orthorhombic WMnB<sub>2</sub> [Amm2, No. 38]
functional: DFT (r2SCAN)
modulus of rigidity: 200 GPa
Young's modulus: 483 GPa
Poisson coefficient: 0.21
theoretical density: 11.3 g cm⁻³
bulk modulus under hydrostatic loading: 276 GPa
universal anisotropy: 0.06